According to optB88-vdW//r2SCAN+rVV10, Mo(CO)6 adsorbed on a full inhibitor layer of bis(dimethylamino)dimethylsilane (bound by SiMe2(NMe2)2 + H* → SiC4H12N* + C2H7N; 2.1 per nm²), less one molecule per cell, on amorphous SiO2 with 4.1 OH per nm² (1.45 nm² cell) (remark: not checked against measurements; one patch of a glass that a learned potential made; the reference layer relaxed to a lower form; the slab has a lower form) has a molecular E_ads, negative for exothermic adsorption of -0.81 eV. According to ωB97M-V//r2SCAN+rVV10, H2 adsorbed on a full inhibitor layer of ethanethiol (bound by EtSH + OH* → C2H5S* + H2O; 4.5 per nm²) on amorphous Al2O3 with 7.2×10¹⁴ OH/cm² (1.11 nm² surface unit cell) (remark: r2SCAN+rVV10 missed its lab check on layers' densities and losses; one patch of a glass that a learned potential made; the slab has a lower form) has a molecular E_ads, negative for exothermic adsorption of -0.08 eV. According to r2SCAN+rVV10, MoOF4 adsorbed on a full inhibitor layer of bis(dimethylamino)dimethylsilane (bound by SiMe2(NMe2)2 → SiC6H17N2* + ½ H2; 2.0 per nm²) on clean (110) facet of Mo (1.54 nm² surface unit cell) (remark: not checked against measurements; the inhibitors move aside, over an unknown barrier) has a molecular E_ads, negative for exothermic adsorption of -4.01 eV. According to RPBE//r2SCAN+rVV10, acetylacetone (enol) adsorbed on TiN(111) with θ(O) = 1 at the next N sites and θ(H) = 1/3 on top of the O (0.93 nm² surface unit cell) (remark: not checked against measurements) has a molecular E_ads, negative for exothermic adsorption of 0.04 eV. According to rev-vdW-DF2//r2SCAN+rVV10, tricarbonyl(trimethylenemethane)ruthenium adsorbed on Ru(0001) surface covered by a quarter monolayer of oxygen on hcp sites in a (2×2) pattern (1.01 nm² surface unit cell) (remark: not checked against measurements) has a molecular E_ads, negative for exothermic adsorption of -2.79 eV. At the rev-vdW-DF2//r2SCAN+rVV10 level, (cyclopentadienyl)tris(dimethylamido)hafnium adsorbed on a full inhibitor layer of HCOOH (bound by HCOOH + OH* → CHO2* + H2O; 6.7 per nm²), less one molecule per cell, on amorphous HfO2 with 6.7×10¹⁴ OH/cm² (1.19 nm² surface unit cell) (remark: not checked against measurements; one patch of a glass that a learned potential made) shows a molecular E_ads, negative for exothermic adsorption of -0.84 eV. At the RPBE//r2SCAN+rVV10 level, iodoethane adsorbed on clean (110) facet of W (1.13 nm² surface unit cell) (remark: not checked against measurements) shows a molecular E_ads, negative for exothermic adsorption of -0.48 eV. At the optB88-vdW//r2SCAN+rVV10 level, (cyclopentadienyl)tris(dimethylamido)hafnium adsorbed on a full inhibitor layer of hexafluoroacetylacetone (enol) (bound by Hhfac + NH2* → C5HO2F6* + NH3; 1.7 per nm²) on amorphous Si3N4 with 4.3 NH2 and 4.3 NH per nm² (1.16 nm² cell) (remark: not checked against measurements; one patch of a glass that a learned potential made; the slab has a lower form) shows a molecular E_ads, negative for exothermic adsorption of -0.93 eV.